DFT results

Q: What does transition-state theory on optB88-vdW//r2SCAN+rVV10 give for the reaction Mo(cht)(CO)3 → Mo(cht)(CO)2* + CO* (Mo(cht)(CO)3 = tricarbonyl(cycloheptatriene)molybdenum) at a full inhibitor layer of butanal (bound by butanal → C4H7O* + ½ H2; 4.0 per nm²) on clean (110) facet of W (A = 1.48 nm², P = 10 Pa) (remark: not checked against measurements; from a constrained structure, not a true saddle; the inhibitors move aside, over an unknown barrier; the product can fall back, so it assumes a further step that takes 1 s; with estimated vibrations)?
A: The log10 of the net rate per site in s⁻¹ at 150 °C, ignoring competing reactions is -16.8, the log10 of the net rate per site in s⁻¹ at 250 °C, ignoring competing reactions is -14.4 and the log10 of the net rate per site in s⁻¹ at 350 °C, ignoring competing reactions is -13.6.

Task: estimate the transition-state theory on r2SCAN+rVV10 result for the reaction Ru(tmm)(CO)3 → C7H5O3Ru* + H* (by C-H scission; Ru(tmm)(CO)3 = tricarbonyl(trimethylenemethane)ruthenium) on bare Cu(110) (1.08 nm² cell, gas at 10 Pa) (remark: this method missed its lab check on sticking probabilities; a higher saddle may lie on the way; assumes that the H is carried off; the adsorbed molecule has a nearly broken bond; with estimated vibrations).
Answer: log10 of the net rate per site in s⁻¹ at 150 °C, ignoring competing reactions 0.8, log10 of the net rate per site in s⁻¹ at 250 °C, ignoring competing reactions 3.2, log10 of the net rate per site in s⁻¹ at 350 °C, ignoring competing reactions 4.1 and log10 of the net rate per site in s⁻¹ at 450 °C, ignoring competing reactions 4.1

Task: estimate the transition-state theory on rev-vdW-DF2//r2SCAN+rVV10 result for the reaction C2F3O2* + H2O → CF3COOH + OH* at a full inhibitor layer of CF3COOH (bound by CF3COOH + OH* → C2O2F3* + H2O; 4.2 per nm²) on amorphous HfO2 with 6.7×10¹⁴ OH/cm² (A = 1.19 nm², P = 10 Pa) (remark: r2SCAN+rVV10 missed its lab check on layers' densities and losses; a higher saddle may lie on the way; an upper limit; one patch of a glass that a learned potential made; the loss may only thin the layer).
Answer: log10 of the net rate per site in s⁻¹ at 150 °C, ignoring competing reactions -5.7, log10 of the net rate per site in s⁻¹ at 250 °C, ignoring competing reactions -4.3, log10 of the net rate per site in s⁻¹ at 350 °C, ignoring competing reactions -3.5 and log10 of the net rate per site in s⁻¹ at 450 °C, ignoring competing reactions -2.9

Task: estimate the transition-state theory on rev-vdW-DF2//r2SCAN+rVV10 result for the reaction [C6H6N]* + RuCpEt(CO)2 → Et* + [C6H6N]Ru(C5H5)(CO)2 (RuCpEt(CO)2 = dicarbonyl(cyclopentadienyl)(ethyl)ruthenium) at a full inhibitor layer of aniline (bound by aniline → C6H6N* + ½ H2; 4.5 per nm²) on bare (100) face of TiN (A = 1.78 nm², P = 10 Pa) (remark: not checked against measurements; from a constrained structure, not a true saddle; the final products' energy is unknown; with estimated vibrations).
Answer: log10 of the net rate per site in s⁻¹ at 150 °C, ignoring competing reactions -73.9, log10 of the net rate per site in s⁻¹ at 250 °C, ignoring competing reactions -60.2 and log10 of the net rate per site in s⁻¹ at 350 °C, ignoring competing reactions -50.8

Q: What does transition-state theory on HSE06-D3(BJ)//r2SCAN+rVV10 give for the reaction [C5H5N]* + Ru(tmm)(CO)3 → [C5H5N]Ru(tmm)(CO)2* + CO (Ru(tmm)(CO)3 = tricarbonyl(trimethylenemethane)ruthenium) at a full inhibitor layer of pyridine (bound by pyridine → C5H4N* + H*; 2.0 per nm²) on amorphous MoO3 slab with a surface OH density of 4.1 per nm², modeling the native oxide on molybdenum (A = 1.46 nm², P = 10 Pa) (remark: not checked against measurements; a structure isn't fully relaxed; from a constrained structure, not a true saddle; one patch of a glass that a learned potential made; with estimated vibrations)?
A: The log10 of the net rate per site in s⁻¹ at 150 °C, ignoring competing reactions is -18.7, the log10 of the net rate per site in s⁻¹ at 250 °C, ignoring competing reactions is -15.2 and the log10 of the net rate per site in s⁻¹ at 350 °C, ignoring competing reactions is -12.9.

Q: What does transition-state theory on rev-vdW-DF2//r2SCAN+rVV10 give for the reaction [C4H9S]* + Si(OH)(OtBu)3 → OH* + [C4H9S]Si(OtBu)3 (Si(OH)(OtBu)3 = tris(tert-butoxy)(hydroxy)silane) at a full inhibitor layer of butanethiol (bound by BuSH → C4H9S* + ½ H2; 5.9 per nm²), less one molecule per cell, on clean (110) facet of Mo (A = 1.54 nm², P = 10 Pa) (remark: not checked against measurements; a surface atom is drawn up, over an unknown barrier; from a constrained structure, not a true saddle; the final products' energy is unknown; with estimated vibrations)?
A: The log10 of the net rate per site in s⁻¹ at 150 °C, ignoring competing reactions is -89.2, the log10 of the net rate per site in s⁻¹ at 250 °C, ignoring competing reactions is -72.9 and the log10 of the net rate per site in s⁻¹ at 350 °C, ignoring competing reactions is -61.7.

Q: What does transition-state theory on optB88-vdW//r2SCAN+rVV10 give for the reaction SiH2(NEt2)2 → C8H21N2Si* + H* (by C-H scission; SiH2(NEt2)2 = bis(diethylamino)silane) at a full inhibitor layer of butanethiol (bound by BuSH → C4H9S* + ½ H2; 5.7 per nm²), less one molecule per cell, on bare Ru(0001) (1.57 nm² cell, gas at 10 Pa) (remark: not checked against measurements; an unconfirmed saddle; assumes that the H is carried off; with estimated vibrations)?
A: The log10 of the net rate per site in s⁻¹ at 150 °C, ignoring competing reactions is -8.6, the log10 of the net rate per site in s⁻¹ at 250 °C, ignoring competing reactions is -7.7 and the log10 of the net rate per site in s⁻¹ at 350 °C, ignoring competing reactions is -7.0.

Q: What does transition-state theory on rev-vdW-DF2//r2SCAN+rVV10 give for the reaction O-[C3H9Si]* + Si(OH)(OtBu)3 → O-Si(OtBu)3* + [C3H9Si]OH (Si(OH)(OtBu)3 = tris(tert-butoxy)(hydroxy)silane) at a full inhibitor layer of (dimethylamino)trimethylsilane (bound by SiMe3(NMe2) + H* → SiC3H9* + C2H7N; 0.7 per nm²) on methylated amorphous SiO2 with 2.8 Si-CH3/nm² and 1.4 OH/nm² (model of SiOCH) (A = 1.45 nm², P = 10 Pa) (remark: not checked against measurements; a higher saddle may lie on the way; from a constrained structure, not a true saddle; one patch of a glass that a learned potential made; the slab may have a lower form; with estimated vibrations)?
A: The log10 of the net rate per site in s⁻¹ at 150 °C, ignoring competing reactions is -33.3, the log10 of the net rate per site in s⁻¹ at 250 °C, ignoring competing reactions is -27.6 and the log10 of the net rate per site in s⁻¹ at 350 °C, ignoring competing reactions is -23.8.

Task: estimate the transition-state theory on HSE06-D3(BJ)//r2SCAN+rVV10 result for the reaction O-H* + MoCl5 → O-MoCl4* + HCl at a full inhibitor layer of (dimethylamino)dimethyl(3,3,3-trifluoropropyl)silane (bound by SiMe2(C2H4CF3)(NMe2) + H* → SiC5H10F3* + C2H7N; 1.8 per nm²) on amorphous Al2O3 with 7.2×10¹⁴ OH/cm² (A = 1.11 nm², P = 10 Pa) (remark: not checked against measurements; an unconfirmed saddle; one patch of a glass that a learned potential made; the slab has a lower form; with estimated vibrations).
Answer: log10 of the net rate per site in s⁻¹ at 250 °C, ignoring competing reactions -4.4, log10 of the net rate per site in s⁻¹ at 400 °C, ignoring competing reactions -3.8 and log10 of the net rate per site in s⁻¹ at 550 °C, ignoring competing reactions -3.5

Task: estimate the transition-state theory on optB88-vdW//r2SCAN+rVV10 result for the reaction Si-H* + Hf(OtBu)4 → Si-Hf(OtBu)3* + tBuOH (Hf(OtBu)4 = tetrakis(tert-butoxo)hafnium) on 4H-SiC(0001), with one H on each top Si atom (1.56 nm² cell, gas at 10 Pa) (remark: r2SCAN+rVV10 missed its lab check on sticking probabilities; from a constrained structure, not a true saddle; on the hexagonally stacked one of this polytype's two terraces; with estimated vibrations).
Answer: log10 of the net rate per site in s⁻¹ at 150 °C, ignoring competing reactions -21.3, log10 of the net rate per site in s⁻¹ at 250 °C, ignoring competing reactions -18.5, log10 of the net rate per site in s⁻¹ at 350 °C, ignoring competing reactions -16.5 and log10 of the net rate per site in s⁻¹ at 450 °C, ignoring competing reactions -15.0

Task: estimate the transition-state theory on r2SCAN+rVV10 result for the reaction MoCl5 → MoCl4* + Cl* at a full inhibitor layer of aniline (bound by aniline → aniline*; 1.3 per nm²), less one molecule per cell, on clean (111) facet of Ir (A = 1.59 nm², P = 10 Pa) (remark: not checked against measurements; the product can fall back, so it assumes a further step that takes 1 s; with estimated vibrations).
Answer: log10 of the net rate per site in s⁻¹ at 250 °C, ignoring competing reactions 0.2, log10 of the net rate per site in s⁻¹ at 400 °C, ignoring competing reactions 0.3 and log10 of the net rate per site in s⁻¹ at 550 °C, ignoring competing reactions 0.4

Task: estimate the transition-state theory on HSE06-D3(BJ)//r2SCAN+rVV10 result for the reaction MoOCl3* + H2 → MoHOCl2* + HCl on amorphous TiO2 with an OH density of 4.1 per nm², holding the product of O-H* + MoOCl4 → O-MoOCl3* + HCl (A = 1.46 nm², P = 10 Pa) (remark: not checked against measurements; an unconfirmed saddle; one patch of a glass that a learned potential made; with estimated vibrations).
Answer: log10 of the net rate per site in s⁻¹ at 150 °C, ignoring competing reactions -4.6, log10 of the net rate per site in s⁻¹ at 250 °C, ignoring competing reactions -2.8, log10 of the net rate per site in s⁻¹ at 350 °C, ignoring competing reactions -1.6 and log10 of the net rate per site in s⁻¹ at 450 °C, ignoring competing reactions -0.8

Q: What does transition-state theory on rev-vdW-DF2//r2SCAN+rVV10 give for the reaction Hf(NMe2)4 → Hf(NMe2)3* + NMe2* (Hf(NMe2)4 = tetrakis(dimethylamido)hafnium) at a full inhibitor layer of butylphosphonic acid (bound by BuPO3H2 → PC4H10O3* + ½ H2; 5.4 per nm²) on clean (0001) facet of Co (A = 1.47 nm², P = 10 Pa) (remark: not checked against measurements; a surface atom is drawn up, over an unknown barrier; from a constrained structure, not a true saddle; the final products' energy is unknown; the top may be a constrained point on the way into the layer; with estimated vibrations)?
A: The log10 of the net rate per site in s⁻¹ at 150 °C, ignoring competing reactions is -62.8, the log10 of the net rate per site in s⁻¹ at 250 °C, ignoring competing reactions is -51.8 and the log10 of the net rate per site in s⁻¹ at 350 °C, ignoring competing reactions is -44.3.

Q: What does transition-state theory on optB88-vdW//r2SCAN+rVV10 give for the reaction Hf(OiPr)4 → C12H27HfO4* + H* (by C-H scission, on the surface's metal atoms; Hf(OiPr)4 = tetraisopropoxohafnium) on bare cubic-phase TaN(100) with a distortion (A = 1.54 nm², P = 10 Pa) (remark: r2SCAN+rVV10 missed its lab check on sticking probabilities; a structure isn't fully relaxed; its electronic state is in doubt; the ideal slab's distortion is peculiar to this cell)?
A: The log10 of the net rate per site in s⁻¹ at 150 °C, ignoring competing reactions is -0.2, the log10 of the net rate per site in s⁻¹ at 250 °C, ignoring competing reactions is 2.2, the log10 of the net rate per site in s⁻¹ at 350 °C, ignoring competing reactions is 3.6 and the log10 of the net rate per site in s⁻¹ at 450 °C, ignoring competing reactions is 3.9.

Task: estimate the transition-state theory on r2SCAN+rVV10 result for the reaction MoO2Br* + H2 → MoHO2* + HBr on disordered RuO2 layer on Ru(0001), with 3.8 OH per nm² (a model of ruthenium's native oxide), carrying the product of O-H* + MoO2Br2 → O-MoO2Br* + HBr (A = 1.57 nm², P = 10 Pa) (remark: not checked against measurements; one patch of a glass that a learned potential made).
Answer: log10 of the net rate per site in s⁻¹ at 150 °C, ignoring competing reactions -13.7, log10 of the net rate per site in s⁻¹ at 250 °C, ignoring competing reactions -10.7, log10 of the net rate per site in s⁻¹ at 350 °C, ignoring competing reactions -8.6 and log10 of the net rate per site in s⁻¹ at 450 °C, ignoring competing reactions -7.1

Task: estimate the transition-state theory on optB88-vdW//r2SCAN+rVV10 result for the reaction Ru(acac)(CO)2* + H2 → RuH(CO)2* + Hacac on amorphous Ta2O5 with 4.7 OH per nm², carrying the product of O-H* + Ru(acac)2(CO)2 → O-Ru(acac)(CO)2* + Hacac (A = 1.27 nm², P = 10 Pa) (remark: not checked against measurements; a lower path may exist; one patch of a glass that a learned potential made; the precursor's own reaction is doubtful; the reference surface relaxed to a lower form; the slab has a lower form).
Answer: log10 of the net rate per site in s⁻¹ at 150 °C, ignoring competing reactions -16.6, log10 of the net rate per site in s⁻¹ at 250 °C, ignoring competing reactions -12.8, log10 of the net rate per site in s⁻¹ at 350 °C, ignoring competing reactions -10.2 and log10 of the net rate per site in s⁻¹ at 450 °C, ignoring competing reactions -8.4